Calculated properties

Q: What does r2SCAN give for Au1 Rh1 Sc1 in P63/mmc?
A: The resistivity times mean free path along worst axis is 13.4 ×10⁻¹⁶ Ω m².

Task: estimate the r2SCAN result for Ag5 Se4 Sr1 in Immm.
Answer: resistivity times mean free path along worst axis 102 ×10⁻¹⁶ Ω m²

Task: estimate the r2SCAN result for Ir2 Mg1 Rh1 Sn2 Y3 in Amm2.
Answer: resistivity times mean free path along worst axis 48.4 ×10⁻¹⁶ Ω m²

Q: What does r2SCAN give for In1 Ir6 Zr5 in Immm?
A: The resistivity times mean free path along worst axis is 27.3 ×10⁻¹⁶ Ω m².

Task: estimate the r2SCAN result for Ag1 Au1 Mg4 Pt2 in R-3m.
Answer: resistivity times mean free path along worst axis 10.9 ×10⁻¹⁶ Ω m²

Q: What does r2SCAN give for Ta4Cu3 in P6/mmm?
A: The resistivity times mean free path along worst axis is 15.4 ×10⁻¹⁶ Ω m².

Task: estimate the r2SCAN result for Au3 Mg5 in I4/mcm.
Answer: resistivity times mean free path along worst axis 21.0 ×10⁻¹⁶ Ω m²

Q: What does r2SCAN give for Be12 Fe1 in I4/mmm?
A: The resistivity times mean free path along worst axis is 34.3 ×10⁻¹⁶ Ω m².